defect complex of an oxygen vacancy and an added hydrogen atom near the a-SiO2/a-InGaZnO4 heterointerface (model 2), 6.4 Å deep in a-InGaZnO4, measured from interface 2; HISS (remark: one site in one model; includes a wider rearrangement of the stack; a lower structure may be missing; the passivant doesn't stay bonded at the defect; not checked against measurements); Eb(H) at EF = EV of a-InGaZnO4 (vs. free H atom, Eb > 0 means bound): 5.98 eV; H binding energy with EF at midgap of a-InGaZnO4 (free-atom reference, positive = bound): 4.21 eV; binding energy Eb referenced to an isolated H atom, positive for a bound state, for the Fermi level at the conduction band minimum of amorphous InGaZnO4: 2.43 eV
Al on In's site with added H near the interface of amorphous HfO2 on amorphous In3GaZn2O8, 1.5 Å into the amorphous In3GaZn2O8 from interface 1; HISS (remark: one site in one model; includes a wider rearrangement of the stack; the passivant doesn't stay bonded at the defect; not checked against measurements); Eb(H) at EF = EV of a-In3GaZn2O8 (vs. free H atom, Eb > 0 means bound): 4.71 eV
substitutional tin (Sn_Ga) with additional hydrogen near the a-Al2O3/a-InGaZnO4 heterointerface, 0.6 Å deep in a-InGaZnO4, measured from interface 1; r²SCAN (remark: one site in one model; not checked against measurements); Eb(H) at EF = EV of a-InGaZnO4 (vs. free H atom, Eb > 0 means bound): 4.70 eV; H binding energy with EF at midgap of a-InGaZnO4 (free-atom reference, positive = bound): 3.94 eV; binding energy Eb referenced to an isolated H atom, positive for a bound state, for the Fermi level at the conduction band minimum of amorphous InGaZnO4: 3.19 eV